Computed values

Formula  Method  Height of the iridium atom over the uppermost atoms of the pristine surface [Å]  Ir offset from the lattice site [Å]  d_min(Ir–Co) [Å]  d_min(Ir–Si) [Å]  net charge on iridium (Bader partitioning) [e]  Maximum host-atom displacement [Å]
Ir-substituted CoSi2(111) (Si-terminated, one Si → Ir, site depth 6.1 Å)  rev-vdW-DF2  -6.05  0.04  2.34  2.68  -0.54  0.09